compound	symmetry	case	theory	remark	result
rhombohedral TiCoGe2Si2	R3m	neutral Si monovacancy (V_Si) (10-fold site), 24-atom cell	PBE	-	mean outward shift of the defect site's first shell of neighbours -0.040 Å; largest shift of a host atom 0.545 Å
antifluorite Rb2S	Fm-3m	(111) surface, 4.5 Å film	PBE	-	electron affinity 1.25 eV
delta-GaSe	P6_3mc	2D sheet, 2 layers	GLLB-SC	-	mean electron effective mass 0.16 m_e
monoclinic Ba3Cd2Sb4	C2/m	-	SevenNet-0 (machine-learned potential)	-	formation energy -0.82 eV/atom
trigonal WSeTe	P-3m1	2D sheet, 2 layers	PBE+rVV10L	-	electron affinity 3.36 eV
body-centered cubic Ra	-	(110) surface plane, 10.7 Å film	PBEsol	-	calculated band gap 0.00 eV
rhombohedral Ti4C3N	R-3m	N-site B (B_N), 1 in 4	r²SCAN	-	density of states within about 0.4 eV of the Fermi level 0.165 states/eV per atom
FeI2	-	2D sheet, under +0.5% of biaxial strain in its plane	HSE06	not the ground state	largest spin moment on one atom 3.583 μB